Relaxed structures from a DFT study of Rh on Zn's site in MgZn7Se8 (F-43m)

They can include metastable forms and reference structures, such as a clean host or a free molecule. Learned potentials proposed many of the starting structures, and made any amorphous part.

A periodic cell (Mg4RhSe32Zn27, atomic moments summing to 2.5 μB), relaxed in r2SCAN with forces of up to 0.19 eV/Å left:
64
Lattice="0 11.4043 0 -11.4043 0 0 0 0 11.4043" pbc="T T T"
Zn -8.569 8.547 -0.001
Zn -2.845 8.568 0.003
Se -9.886 1.431 1.426
Se -4.28 1.422 1.424
Se -7.145 4.252 1.45
Se -1.475 4.314 1.385
Se -9.98 7.124 1.426
Se -7.122 9.968 1.415
Se -4.247 7.181 1.451
Se -1.453 9.953 1.461
Rh -11.402 2.863 2.839
Zn -5.701 2.854 2.848
Zn -8.524 5.717 2.844
Zn -2.878 5.719 2.854
Zn -5.706 8.554 2.859
Zn 0 8.555 2.851
Zn -8.527 11.386 2.863
Zn -2.867 11.39 2.856
Se -7.146 1.459 4.243
Se -1.459 7.163 4.236
Se -1.459 1.405 4.298
Se -9.886 4.272 4.276
Se -4.278 4.279 4.279
Se -7.123 7.14 4.287
Se -4.243 9.934 4.251
Se -9.979 9.983 4.275
Zn -8.525 2.833 5.726
Zn -2.866 2.85 5.718
Zn -5.701 5.704 5.706
Mg -0.001 5.709 5.701
Zn -2.851 8.541 5.707
Zn -8.563 8.559 5.707
Mg -5.695 11.401 5.704
Zn -0.01 11.4 5.707
Se -9.979 1.424 7.128
Se -7.122 4.288 7.138
Se -4.279 7.132 7.13
Se -1.431 9.977 7.126
Se -4.243 1.451 7.169
Se -1.456 4.245 7.157
Se -9.948 7.169 7.161
Se -7.164 9.949 7.157
Zn -2.849 5.703 8.543
Zn -5.706 2.843 8.55
Zn -0.002 2.852 8.552
Zn -8.567 5.709 8.555
Zn -5.713 8.556 8.551
Zn -0.006 8.555 8.551
Zn -8.563 11.394 8.551
Zn -2.852 11.397 8.558
Se -1.462 1.463 9.94
Se -4.25 4.251 9.927
Se -7.169 7.167 9.941
Se -9.949 9.941 9.941
Se -7.122 1.414 9.965
Se -9.979 4.28 9.977
Se -1.435 7.14 9.968
Se -4.278 9.976 9.974
Mg -0.001 0.003 11.397
Zn -2.88 2.843 11.385
Zn -8.522 2.864 11.382
Mg -5.697 5.715 11.393
Zn -0.01 5.716 11.388
Zn -5.702 11.399 11.401

A periodic cell (Mg4RhSe32Zn27, charge +2, atomic moments summing to 0.8 μB), relaxed in r2SCAN with forces of up to 0.13 eV/Å left:
64
Lattice="0 11.4043 0 -11.4043 0 0 0 0 11.4043" pbc="T T T"
Zn -2.834 8.572 0.015
Se -4.286 1.418 1.423
Se -1.381 4.246 1.45
Se -7.125 4.266 1.438
Se -9.971 7.146 1.411
Se -7.137 9.979 1.42
Se -9.924 1.549 1.486
Se -4.222 7.167 1.462
Se -1.446 9.966 1.469
Zn -5.689 2.871 2.833
Zn -8.507 5.746 2.774
Zn -11.402 8.559 2.834
Zn -2.9 11.363 2.825
Rh -0.012 2.841 2.854
Zn -2.885 5.735 2.917
Zn -5.714 8.537 2.876
Zn -8.514 11.372 2.907
Se -7.141 1.473 4.227
Se -9.929 4.201 4.159
Se -1.447 7.176 4.233
Se -1.44 1.444 4.274
Se -4.287 4.283 4.284
Se -7.157 7.123 4.287
Se -4.242 9.929 4.253
Se -9.991 9.991 4.264
Zn -8.514 2.782 5.741
Zn -5.714 5.72 5.718
Mg -0.032 5.701 5.694
Zn -2.863 8.53 5.722
Zn -8.573 8.57 5.712
Zn -11.384 11.363 5.747
Mg -5.695 11.401 5.703
Zn -2.904 2.889 5.756
Se -9.99 1.431 7.128
Se -7.136 4.278 7.121
Se -4.284 7.124 7.141
Se -9.956 7.157 7.141
Se -7.169 9.953 7.147
Se -1.441 9.972 7.131
Se -4.243 1.447 7.177
Se -1.456 4.244 7.158
Zn -8.55 5.733 8.536
Zn -5.716 8.568 8.541
Zn -8.564 11.381 8.542
Zn -5.714 2.823 8.567
Zn 0 2.871 8.551
Zn -2.848 5.705 8.55
Zn -0.021 8.536 8.56
Zn -2.864 11.38 8.573
Se -1.449 1.465 9.927
Se -4.227 4.239 9.942
Se -7.158 7.172 9.929
Se -9.957 9.954 9.945
Se -7.152 1.412 9.985
Se -9.967 4.293 9.956
Se -1.434 7.115 9.999
Se -4.278 9.962 9.986
Mg -0.025 0.007 11.396
Zn -2.887 2.779 11.367
Zn -8.502 2.931 11.355
Zn -11.352 5.73 11.373
Mg -5.678 5.732 11.378
Zn -8.551 8.558 11.371
Zn -5.708 11.383 11.391

A periodic cell (Mg8RhSe64Zn55, charge +1, atomic moments summing to 1.7 μB), relaxed in r2SCAN:
128
Lattice="-11.4043 0 11.4043 0 11.4043 11.4043 -11.4043 11.4043 0" pbc="T T T"
Zn -2.836 0.02 2.828
Zn -0.015 2.843 2.828
Zn -8.548 5.705 2.849
Zn -2.856 5.704 2.848
Zn -5.702 8.55 2.847
Zn -11.386 8.566 2.828
Zn -8.564 11.383 2.822
Zn -5.702 2.855 2.85
Se -4.279 4.276 4.275
Se -7.126 7.126 4.274
Se -9.973 9.97 4.27
Se -12.833 12.835 4.273
Zn -8.595 14.209 5.647
Mg -5.699 0.008 5.699
Zn -8.547 2.855 5.702
Zn -2.859 2.855 5.702
Mg -11.391 5.697 5.706
Zn -5.702 5.704 5.703
Mg -0.012 5.698 5.699
Zn -8.55 8.549 5.701
Zn -14.216 8.602 5.669
Zn -2.852 8.552 5.703
Zn -11.402 11.407 5.681
Mg -5.697 11.387 5.707
Se -7.126 4.275 7.13
Se -4.276 7.127 7.131
Se -12.819 9.993 7.135
Se -9.985 12.827 7.132
Se -9.94 7.159 7.163
Se -7.16 9.938 7.164
Se -15.651 12.866 7.163
Se -12.871 15.649 7.163
Zn -8.56 0.015 8.568
Zn -11.383 2.833 8.574
Zn -5.703 2.856 8.554
Zn -14.227 5.696 8.559
Zn -8.548 5.702 8.555
Zn -2.857 5.706 8.556
Zn -5.7 8.55 8.558
Zn -17.122 8.583 8.555
Zn -11.395 8.552 8.552
Zn -0.007 8.564 8.57
Zn -14.258 11.42 8.556
Zn -8.55 11.396 8.551
Zn -2.825 11.379 8.581
Zn -5.665 14.221 8.57
Zn -11.421 14.259 8.551
Se -9.944 9.948 9.948
Se -15.65 15.649 9.949
Se -9.969 4.272 9.984
Se -12.825 7.133 9.98
Se -7.158 7.159 9.95
Se -15.679 9.983 9.976
Se -4.274 9.967 9.989
Se -18.53 12.834 9.983
Se -7.133 12.832 9.976
Se -12.865 12.871 9.959
Se -9.966 15.684 9.959
Se -12.833 18.529 9.984
Zn -11.403 5.696 11.402
Zn -14.266 8.549 11.399
Zn -8.551 8.553 11.402
Mg -22.802 11.4 11.404
Zn -17.118 11.411 11.406
Mg -11.406 11.402 11.406
Zn -5.69 11.409 11.402
Zn -19.96 14.252 11.409
Zn -14.264 14.265 11.407
Zn -8.552 14.263 11.408
Mg -17.108 17.104 11.407
Zn -11.403 17.125 11.404
Mg -5.698 17.098 11.402
Zn -14.25 19.962 11.411
Se -12.838 4.277 12.822
Se -9.984 7.134 12.83
Se -18.527 9.965 12.817
Se -7.135 9.989 12.829
Se -15.685 12.842 12.843
Se -4.276 12.838 12.822
Se -9.966 18.53 12.819
Se -15.652 7.157 12.858
Se -12.875 9.949 12.858
Se -21.35 12.858 12.858
Se -9.954 12.873 12.858
Se -7.16 15.647 12.86
Se -18.571 15.653 12.872
Se -12.846 15.689 12.852
Se -15.656 18.568 12.876
Se -12.859 21.348 12.859
Zn -5.69 8.592 14.246
Zn -8.575 5.705 14.252
Zn -11.421 8.553 14.25
Zn -14.265 11.398 14.255
Zn -8.555 11.422 14.254
Zn -17.152 14.238 14.251
Zn -11.396 14.264 14.261
Zn -14.255 17.153 14.272
Se -12.869 7.159 15.647
Se -15.647 9.938 15.645
Se -18.574 12.826 15.638
Se -7.16 12.866 15.646
Se -21.367 15.643 15.635
Se -9.938 15.648 15.646
Se -12.842 18.572 15.65
Se -15.637 21.369 15.637
Se -9.989 9.987 15.67
Se -12.831 12.83 15.677
Se -18.538 18.544 15.692
Se -15.708 15.658 15.751
Zn -8.584 8.594 17.128
Zn -11.404 11.408 17.121
Rh -17.106 17.098 17.123
Zn -14.214 14.213 17.167
Se -12.825 9.969 18.535
Se -9.97 12.828 18.532
Se -18.508 15.629 18.477
Se -15.652 18.544 18.511
Se -15.631 12.826 18.583
Se -12.839 15.638 18.579
Se -21.359 18.568 18.561
Se -18.569 21.363 18.565
Zn -19.955 17.139 19.94
Se -15.642 15.65 21.335
Se -18.55 18.556 21.331
Se -21.344 21.347 21.348
Se -12.855 12.857 21.357
Zn -14.249 14.255 22.799
Zn -19.952 19.961 22.793

A periodic cell (Mg8RhSe64Zn55, charge +3), relaxed in r2SCAN:
128
Lattice="-11.4043 0 11.4043 0 11.4043 11.4043 -11.4043 11.4043 0" pbc="T T T"
Zn -2.827 2.835 0.02
Mg -5.695 5.699 0.041
Zn -8.571 8.579 0.024
Mg -11.405 11.401 0.003
Zn -2.83 0.025 2.831
Zn -0.02 2.834 2.826
Zn -11.382 8.576 2.835
Zn -8.568 11.39 2.833
Zn -5.7 2.861 2.863
Zn -8.54 5.703 2.863
Zn -2.859 5.702 2.861
Zn -5.699 8.543 2.861
Se -4.276 4.277 4.278
Se -7.124 7.127 4.278
Se -9.967 9.974 4.282
Se -12.832 12.837 4.282
Zn -14.206 8.605 5.625
Zn -8.605 14.208 5.621
Mg -5.701 0.037 5.703
Zn -8.54 2.862 5.704
Zn -2.862 2.862 5.702
Mg -11.362 5.698 5.706
Zn -5.701 5.703 5.703
Mg -0.039 5.7 5.699
Zn -8.542 8.543 5.703
Zn -2.859 8.544 5.702
Zn -11.404 11.405 5.675
Mg -5.698 11.364 5.703
Se -7.126 4.277 7.128
Se -4.276 7.127 7.127
Se -12.84 9.965 7.132
Se -9.967 12.838 7.129
Se -9.938 7.163 7.166
Se -7.161 9.938 7.164
Se -15.644 12.869 7.164
Se -12.869 15.645 7.163
Zn -5.702 2.862 8.543
Zn -8.543 5.702 8.545
Zn -2.861 5.704 8.543
Zn -11.381 8.548 8.548
Zn -5.701 8.544 8.545
Zn -14.259 11.428 8.546
Zn -8.539 11.39 8.544
Zn -11.421 14.267 8.542
Zn -8.576 0.029 8.577
Zn -11.384 2.835 8.576
Zn -14.206 5.64 8.596
Zn -17.18 8.607 8.599
Zn -0.024 8.581 8.573
Zn -2.832 11.39 8.571
Zn -5.621 14.208 8.607
Zn -8.609 17.2 8.61
Se -7.163 7.163 9.941
Se -9.94 9.949 9.943
Se -12.857 12.865 9.943
Se -15.644 15.644 9.939
Se -9.972 4.28 9.975
Se -12.839 7.135 9.965
Se -15.673 9.966 9.965
Se -4.28 9.975 9.971
Se -18.525 12.836 9.976
Se -7.125 12.839 9.969
Se -9.967 15.68 9.97
Se -12.835 18.526 9.973
Zn -8.575 2.835 11.385
Zn -11.402 5.686 11.405
Mg -5.704 5.699 11.367
Zn -14.258 8.547 11.422
Zn -8.546 8.549 11.385
Zn -2.835 8.576 11.384
Zn -17.13 11.405 11.403
Mg -11.401 11.404 11.403
Zn -5.675 11.404 11.407
Zn -14.259 14.264 11.38
Zn -8.539 14.266 11.422
Zn -11.401 17.14 11.403
Se -12.833 4.282 12.835
Se -9.962 7.135 12.843
Se -18.523 9.975 12.838
Se -7.13 9.963 12.845
Se -15.67 12.836 12.835
Se -4.279 12.837 12.834
Se -18.56 15.65 12.848
Se -12.832 15.675 12.835
Se -9.97 18.526 12.837
Se -15.651 18.559 12.844
Se -15.64 7.165 12.869
Se -12.86 9.945 12.863
Se -21.348 12.861 12.864
Se -9.94 12.865 12.858
Se -7.16 15.645 12.871
Se -12.866 21.344 12.868
Zn -8.596 5.638 14.209
Zn -5.626 8.602 14.21
Zn -17.17 14.21 14.201
Zn -14.196 17.185 14.199
Zn -11.42 8.547 14.26
Zn -14.259 11.385 14.262
Zn -8.544 11.427 14.26
Zn -11.377 14.263 14.261
Se -12.866 7.165 15.643
Se -15.64 9.939 15.643
Se -7.162 12.868 15.646
Se -9.936 15.644 15.646
Se -21.365 15.653 15.648
Se -15.647 21.371 15.65
Se -9.962 9.965 15.675
Se -18.551 12.85 15.654
Se -12.832 12.836 15.673
Se -15.706 15.729 15.708
Se -12.839 18.559 15.654
Se -18.458 18.472 15.761
Zn -11.401 11.404 17.132
Rh -17.096 17.071 17.106
Zn -8.599 8.607 17.184
Zn -14.198 14.21 17.172
Se -12.836 9.975 18.525
Se -9.974 12.837 18.528
Se -18.5 15.738 18.495
Se -15.749 18.48 18.46
Se -15.65 12.851 18.554
Se -12.845 15.651 18.562
Se -21.373 18.565 18.56
Se -18.564 21.374 18.567
Se -21.346 21.347 21.349
Se -12.862 12.861 21.35
Se -15.646 15.654 21.364
Se -18.555 18.563 21.373

A periodic cell (Mg8RhSe64Zn55, charge -1, atomic moments summing to 1.7 μB), relaxed in r2SCAN:
128
Lattice="-11.4043 0 11.4043 0 11.4043 11.4043 -11.4043 11.4043 0" pbc="T T T"
Zn -2.851 0.002 2.852
Zn -11.407 8.554 2.853
Se -4.276 4.271 4.277
Se -7.132 7.128 4.278
Se -9.977 9.981 4.272
Se -12.826 12.832 4.272
Zn -5.704 5.702 5.704
Zn -8.56 8.559 5.707
Zn -11.424 11.387 5.703
Zn -8.577 14.224 5.732
Zn -14.253 14.251 5.706
Se -7.131 4.273 7.131
Se -4.277 7.128 7.133
Se -12.837 9.971 7.129
Se -10.018 12.791 7.141
Se -9.952 7.158 7.159
Se -7.164 9.948 7.165
Se -15.651 12.856 7.158
Se -12.861 15.644 7.164
Zn -8.558 5.707 8.558
Zn -11.419 8.55 8.556
Zn -5.707 8.56 8.56
Zn -14.262 11.391 8.555
Zn -8.566 11.4 8.566
Zn -11.413 14.244 8.566
Zn -5.712 14.21 8.603
Zn -17.105 14.252 8.556
Zn -14.252 17.105 8.558
Zn -8.572 17.075 8.58
Se -15.648 15.647 9.948
Se -9.98 4.273 9.982
Se -12.839 7.12 9.979
Se -7.159 7.159 9.952
Se -9.956 9.931 9.952
Se -15.688 9.968 9.979
Se -4.27 9.983 9.976
Se -18.535 12.828 9.982
Se -12.874 12.849 9.954
Se -7.144 12.786 10.023
Se -10.015 15.668 10.015
Se -12.825 18.538 9.974
Mg -11.4 0.002 11.403
Zn -14.259 2.863 11.398
Zn -11.407 5.711 11.407
Zn -14.257 8.553 11.402
Zn -8.559 8.551 11.415
Zn -2.851 8.556 11.402
Zn -17.101 11.403 11.406
Mg -11.409 11.395 11.409
Zn -5.702 11.388 11.422
Zn -14.258 14.249 11.412
Zn -8.566 14.245 11.412
Zn -19.951 14.265 11.415
Mg -17.106 17.104 11.421
Zn -11.423 17.108 11.422
Mg -5.707 17.1 11.391
Se -12.828 4.272 12.835
Se -9.979 7.121 12.838
Se -18.536 9.978 12.833
Se -7.136 9.982 12.826
Se -15.686 12.828 12.837
Se -4.271 12.831 12.828
Se -12.837 15.675 12.835
Se -9.976 18.537 12.827
Se -15.654 7.155 12.863
Se -12.867 9.939 12.87
Se -21.35 12.863 12.864
Se -9.956 12.852 12.874
Se -18.564 15.645 12.875
Se -7.164 15.644 12.862
Se -15.638 18.573 12.852
Se -12.858 21.356 12.858
Zn -5.711 8.557 14.248
Zn -14.253 5.705 14.255
Zn -17.105 8.557 14.255
Zn -11.4 8.553 14.258
Zn -19.947 11.419 14.263
Zn -14.256 11.41 14.257
Zn -8.558 11.395 14.259
Zn -22.794 14.269 14.265
Zn -17.068 14.298 14.295
Zn -11.416 14.251 14.258
Zn -5.706 14.25 14.253
Zn -19.914 17.145 14.289
Zn -14.278 17.092 14.27
Zn -8.559 17.105 14.252
Se -9.95 15.647 15.649
Se -12.859 18.57 15.637
Se -15.637 21.355 15.636
Se -12.859 7.154 15.656
Se -15.652 9.947 15.654
Se -9.978 9.971 15.689
Se -12.837 12.829 15.689
Se -18.563 12.873 15.651
Se -7.159 12.856 15.651
Se -21.332 15.647 15.653
Se -15.699 15.739 15.698
Se -18.482 18.557 15.657
Zn -14.253 8.557 17.106
Mg -17.11 11.419 17.112
Zn -11.405 11.405 17.101
Zn -14.296 14.301 17.07
Zn -8.557 14.251 17.104
Mg -22.79 17.1 17.113
Mg -11.423 17.104 17.105
Zn -19.913 19.927 17.071
Zn -14.272 19.941 17.117
Mg -17.106 22.786 17.105
Rh -17.274 17.006 17.22
Se -12.829 9.977 18.537
Se -9.98 12.828 18.537
Se -15.693 18.521 18.475
Se -15.647 12.871 18.565
Se -12.875 15.646 18.567
Se -21.331 18.559 18.565
Se -18.564 21.339 18.569
Se -18.651 15.513 18.689
Zn -14.259 11.419 19.947
Zn -14.296 17.145 19.916
Zn -17.07 19.919 19.917
Zn -22.792 19.952 19.944
Zn -11.414 14.265 19.952
Zn -19.95 22.801 19.951
Se -15.646 15.647 21.345
Se -18.564 18.561 21.341
Se -12.861 12.863 21.353
Se -21.349 21.35 21.351
Zn -19.946 19.953 22.798

A periodic cell (Mg8RhSe64Zn55, atomic moments summing to 2.5 μB), relaxed in r2SCAN:
128
Lattice="-11.4043 0 11.4043 0 11.4043 11.4043 -11.4043 11.4043 0" pbc="T T T"
Zn -0.002 2.851 2.849
Zn -5.704 8.553 2.849
Zn -2.853 5.703 2.85
Zn -8.555 11.405 2.85
Se -4.278 4.274 4.275
Se -7.13 7.126 4.275
Se -9.979 9.975 4.275
Se -12.832 12.828 4.275
Zn -2.853 2.852 5.702
Zn -5.704 5.702 5.702
Mg -0.001 5.699 5.701
Zn -14.251 8.56 5.7
Zn -8.555 8.553 5.702
Zn -2.852 8.553 5.701
Zn -11.406 11.404 5.699
Mg -5.702 11.401 5.701
Zn -8.561 14.249 5.698
Se -7.13 4.274 7.128
Se -4.278 7.126 7.128
Se -12.829 9.979 7.13
Se -9.983 12.825 7.129
Se -9.947 7.159 7.16
Se -7.163 9.943 7.161
Se -15.65 12.862 7.16
Se -12.866 15.646 7.161
Zn -8.555 0.001 8.553
Zn -11.407 2.851 8.554
Zn -5.703 2.851 8.552
Zn -14.25 5.702 8.559
Zn -8.555 5.704 8.553
Zn -2.853 5.702 8.552
Zn -17.111 8.561 8.56
Zn -11.404 8.553 8.553
Zn -5.705 8.553 8.553
Zn -0.002 8.553 8.553
Zn -14.257 11.408 8.553
Zn -8.555 11.402 8.552
Zn -2.854 11.406 8.553
Zn -5.704 14.249 8.557
Zn -11.409 14.255 8.552
Zn -8.561 17.109 8.557
Se -7.161 7.158 9.946
Se -9.946 9.944 9.944
Se -12.862 12.86 9.946
Se -15.648 15.646 9.944
Se -9.979 4.274 9.978
Se -12.828 7.13 9.981
Se -15.679 9.979 9.981
Se -4.277 9.975 9.978
Se -18.534 12.829 9.978
Se -7.132 12.825 9.981
Se -9.983 15.676 9.98
Se -12.833 18.53 9.978
Zn -8.555 2.852 11.405
Zn -11.406 5.702 11.404
Zn -14.257 8.553 11.406
Zn -8.555 8.553 11.402
Zn -2.854 8.553 11.406
Zn -17.11 11.403 11.404
Mg -11.405 11.401 11.404
Zn -5.703 11.404 11.404
Zn -14.257 14.254 11.4
Zn -8.555 14.255 11.406
Zn -2.854 14.255 11.402
Mg -17.107 17.104 11.405
Zn -11.406 17.108 11.403
Mg -5.703 17.103 11.403
Zn -8.555 19.956 11.402
Mg -11.406 22.805 11.404
Se -12.833 4.273 12.83
Se -9.983 7.13 12.827
Se -18.535 9.975 12.83
Se -7.133 9.979 12.827
Se -15.679 12.824 12.826
Se -4.278 12.829 12.83
Se -12.828 15.676 12.826
Se -9.98 18.53 12.83
Se -15.65 7.159 12.861
Se -12.865 9.944 12.863
Se -21.352 12.861 12.862
Se -9.947 12.861 12.861
Se -18.568 15.646 12.864
Se -7.163 15.645 12.863
Se -15.65 18.564 12.863
Se -12.866 21.347 12.864
Zn -8.561 5.702 14.248
Zn -5.704 8.559 14.25
Zn -17.111 14.247 14.247
Zn -14.25 17.109 14.248
Zn -11.408 8.553 14.255
Zn -14.257 11.402 14.255
Zn -8.555 11.408 14.255
Zn -2.854 11.404 14.254
Zn -11.403 14.255 14.255
Zn -5.705 14.255 14.255
Zn -8.555 17.106 14.254
Zn -11.408 19.957 14.255
Se -12.864 7.158 15.648
Se -15.648 9.943 15.646
Se -18.565 12.86 15.648
Se -7.161 12.861 15.649
Se -21.351 15.646 15.645
Se -9.946 15.646 15.647
Se -12.863 18.563 15.649
Se -15.648 21.348 15.646
Se -9.983 9.979 15.677
Se -12.827 12.824 15.677
Se -15.658 15.656 15.657
Se -18.551 18.549 15.664
Zn -8.562 8.561 17.109
Zn -11.406 11.403 17.108
Zn -14.249 14.248 17.109
Zn -8.554 14.255 17.105
Rh -17.105 17.098 17.105
Mg -11.405 17.103 17.106
Mg -17.107 22.805 17.106
Se -12.833 9.976 18.533
Se -9.98 12.829 18.533
Se -15.664 18.551 18.549
Se -15.649 12.861 18.563
Se -12.866 15.646 18.566
Se -18.556 15.658 18.552
Se -21.353 18.564 18.564
Se -18.568 21.349 18.566
Se -15.648 15.646 21.347
Se -18.565 18.563 21.35
Se -21.351 21.348 21.348
Se -12.863 12.86 21.35

A periodic cell (Mg8RhSe64Zn55, charge +2, atomic moments summing to 0.8 μB), relaxed in r2SCAN:
128
Lattice="-11.4043 0 11.4043 0 11.4043 11.4043 -11.4043 11.4043 0" pbc="T T T"
Zn -2.827 2.823 0.025
Mg -5.695 5.695 0.027
Zn -8.57 8.576 0.023
Mg -11.397 11.4 0.001
Zn -2.838 0.009 2.843
Zn -0.015 2.832 2.84
Zn -11.382 8.575 2.835
Zn -8.563 11.399 2.844
Zn -5.701 2.856 2.86
Zn -8.547 5.704 2.859
Zn -2.855 5.702 2.858
Zn -5.704 8.551 2.858
Se -4.277 4.275 4.279
Se -7.129 7.129 4.278
Se -9.974 9.98 4.282
Se -12.834 12.825 4.284
Mg -5.699 0.012 5.7
Zn -8.545 2.857 5.703
Zn -2.858 2.857 5.704
Mg -11.381 5.698 5.708
Zn -5.702 5.705 5.703
Mg -0.02 5.698 5.7
Zn -2.856 8.55 5.705
Zn -14.217 8.579 5.659
Zn -8.548 8.552 5.703
Zn -11.399 11.41 5.685
Mg -5.697 11.387 5.708
Se -7.126 4.276 7.129
Se -4.276 7.127 7.13
Se -12.834 9.973 7.136
Se -9.964 12.849 7.129
Se -9.94 7.163 7.162
Se -7.161 9.944 7.162
Se -15.648 12.862 7.16
Se -12.867 15.646 7.162
Zn -5.701 2.857 8.545
Zn -8.548 5.704 8.548
Zn -2.856 5.703 8.548
Zn -11.389 8.552 8.55
Zn -5.701 8.551 8.549
Zn -14.259 11.42 8.55
Zn -8.545 11.401 8.545
Zn -11.42 14.26 8.548
Zn -8.556 0.003 8.558
Zn -11.381 2.826 8.573
Zn -14.188 5.646 8.624
Zn -17.149 8.579 8.594
Zn -0.013 8.571 8.566
Zn -2.834 11.393 8.569
Zn -5.646 14.239 8.591
Zn -8.589 17.175 8.597
Se -7.161 7.164 9.941
Se -9.945 9.958 9.938
Se -12.861 12.863 9.948
Se -15.646 15.646 9.941
Se -9.974 4.274 9.976
Se -12.821 7.142 9.99
Se -15.674 9.972 9.976
Se -4.278 9.979 9.975
Se -18.526 12.823 9.971
Se -7.13 12.844 9.97
Se -9.97 15.675 9.972
Se -12.829 18.528 9.976
Zn -8.571 2.828 11.382
Zn -11.407 5.683 11.402
Mg -5.704 5.7 11.381
Zn -14.259 8.551 11.424
Zn -8.553 8.555 11.384
Zn -2.832 8.576 11.383
Zn -17.125 11.409 11.409
Mg -11.405 11.403 11.405
Zn -5.685 11.409 11.402
Zn -14.262 14.26 11.39
Zn -8.547 14.261 11.422
Zn -11.404 17.133 11.406
Se -12.83 4.272 12.838
Se -9.996 7.146 12.813
Se -18.529 9.98 12.837
Se -7.138 9.977 12.83
Se -15.682 12.848 12.844
Se -4.279 12.824 12.84
Se -18.577 15.646 12.837
Se -12.839 15.676 12.838
Se -9.976 18.527 12.834
Se -15.648 18.571 12.841
Se -15.647 7.162 12.872
Se -12.871 9.958 12.867
Se -21.348 12.859 12.866
Se -9.951 12.866 12.861
Se -7.162 15.645 12.871
Se -12.862 21.347 12.866
Zn -8.624 5.662 14.182
Zn -5.667 8.582 14.216
Zn -17.166 14.245 14.223
Zn -14.216 17.182 14.212
Zn -11.425 8.554 14.259
Zn -14.266 11.402 14.267
Zn -8.552 11.422 14.259
Zn -11.392 14.262 14.265
Se -7.16 12.863 15.649
Se -21.365 15.645 15.64
Se -9.94 15.646 15.648
Se -12.868 7.162 15.65
Se -15.648 9.942 15.65
Se -9.977 9.975 15.673
Se -12.844 12.848 15.683
Se -18.559 12.858 15.653
Se -15.72 15.745 15.726
Se -18.543 18.465 15.659
Se -12.841 18.567 15.65
Se -15.65 21.341 15.651
Zn -8.586 8.577 17.137
Zn -11.408 11.41 17.124
Zn -19.981 14.244 17.052
Rh -17.106 17.145 17.103
Zn -14.228 14.245 17.164
Se -12.831 9.976 18.531
Se -9.968 12.823 18.528
Se -18.479 15.739 18.499
Se -15.669 18.448 18.545
Se -15.645 12.857 18.571
Se -12.836 15.641 18.578
Se -21.363 18.565 18.563
Se -18.555 21.339 18.556
Se -21.344 21.346 21.346
Se -12.856 12.854 21.355
Se -15.632 15.637 21.382
Se -18.563 18.566 21.378

A periodic cell (Mg4RhSe32Zn27, charge +3), relaxed in HSE06:
64
Lattice="0 11.4043 0 -11.4043 0 0 0 0 11.4043" pbc="T T T"
Zn -2.844 2.831 0.008
Mg -5.704 5.705 0
Zn -8.579 8.566 0.006
Zn -2.854 8.558 0.014
Se -4.278 1.43 1.436
Se -7.161 4.25 1.438
Se -1.443 4.273 1.435
Se -9.981 7.134 1.436
Se -7.139 9.967 1.435
Se -9.952 1.459 1.454
Se -4.259 7.152 1.453
Se -1.462 9.949 1.454
Zn -5.802 2.784 2.789
Zn -0.016 2.832 2.836
Zn -8.628 5.609 2.786
Zn -2.809 5.77 2.802
Zn -5.644 8.6 2.802
Zn -0.02 8.558 2.844
Zn -8.579 11.395 2.836
Zn -2.854 11.39 2.844
Se -7.164 1.434 4.243
Se -9.977 4.246 4.242
Se -1.459 7.152 4.25
Se -4.259 9.95 4.249
Se -1.446 1.431 4.269
Se -4.351 4.307 4.342
Se -7.106 7.059 4.341
Se -9.98 9.966 4.268
Zn -8.613 2.797 5.6
Zn -2.809 8.601 5.632
Zn -0.005 0.003 5.713
Rh -5.667 5.745 5.662
Mg -0.007 5.705 5.697
Mg -5.704 11.402 5.697
Zn -2.796 2.783 5.795
Zn -8.628 8.615 5.793
Se -7.015 4.394 7.006
Se -9.963 1.447 7.125
Se -4.347 7.063 7.098
Se -1.443 9.967 7.13
Se -4.251 1.433 7.157
Se -1.446 4.25 7.153
Se -9.977 7.16 7.156
Se -7.161 9.964 7.152
Zn -8.572 0.006 8.562
Zn -5.608 2.795 8.607
Zn 0 2.838 8.563
Zn -2.795 5.609 8.62
Zn -8.614 5.801 8.605
Zn -5.801 8.614 8.619
Zn -0.016 8.566 8.57
Zn -2.844 11.394 8.572
Se -1.461 1.458 9.944
Se -9.952 9.949 9.943
Se -7.136 1.448 9.954
Se -4.25 4.246 9.969
Se -9.963 4.276 9.955
Se -1.445 7.134 9.972
Se -7.164 7.159 9.969
Se -4.278 9.966 9.973
Zn -5.726 0.003 11.4
Mg -0.004 0.001 11.402
Zn -8.572 2.84 11.397
Zn -0.004 5.688 11.399

A periodic cell (Mg4RhSe32Zn27, charge +2, net moment 1 μB), relaxed in HSE06:
64
Lattice="0 11.4043 0 -11.4043 0 0 0 0 11.4043" pbc="T T T"
Zn -8.567 2.837 0.001
Zn -0.006 5.69 0.001
Zn -5.714 11.398 0
Se -4.279 1.446 1.437
Se -7.151 4.253 1.435
Se -1.437 4.274 1.432
Se -9.958 7.125 1.437
Se -4.236 7.168 1.43
Se -7.13 9.967 1.432
Se -1.448 9.956 1.443
Se -9.949 1.455 1.463
Zn -2.838 0.007 2.832
Zn -5.771 2.826 2.823
Zn -0.002 2.847 2.845
Zn -8.578 5.632 2.822
Zn -2.807 5.771 2.803
Zn -11.397 8.566 2.832
Zn -5.633 8.597 2.803
Zn -8.556 11.402 2.846
Se -1.434 7.167 4.231
Se -4.237 9.97 4.231
Se -1.442 1.446 4.273
Se -7.161 1.454 4.25
Se -9.95 4.242 4.25
Se -4.313 4.38 4.308
Se -7.024 7.09 4.308
Se -9.958 9.961 4.273
Zn -2.807 8.596 5.626
Mg -5.693 0.005 5.689
Zn -8.598 2.806 5.67
Mg -11.398 5.71 5.689
Rh -5.717 5.686 5.713
Zn -0.006 11.398 5.706
Zn -2.828 2.826 5.767
Zn -8.578 8.576 5.767
Se -4.312 7.091 7.02
Se -9.984 1.42 7.133
Se -7.123 4.281 7.12
Se -1.439 4.253 7.146
Se -7.151 9.964 7.146
Se -1.437 9.967 7.124
Se -4.255 1.454 7.158
Se -9.95 7.149 7.158
Zn -5.675 2.805 8.595
Zn -0.004 2.836 8.561
Zn -2.827 5.632 8.573
Zn -8.598 5.729 8.595
Zn -5.771 8.576 8.572
Zn -0.002 8.555 8.552
Zn -8.567 11.399 8.561
Zn -2.849 11.402 8.552
Se -1.466 1.455 9.944
Se -4.255 4.242 9.946
Se -7.161 7.149 9.946
Se -9.949 9.937 9.944
Se -7.139 1.42 9.979
Se -9.984 4.264 9.979
Se -1.442 7.125 9.953
Se -4.279 9.962 9.953
Mg -11.397 0.007 11.393
Zn -2.85 2.847 11.401
Mg -5.693 5.71 11.394
Zn -8.557 8.554 11.401
Zn -2.838 8.566 11.393
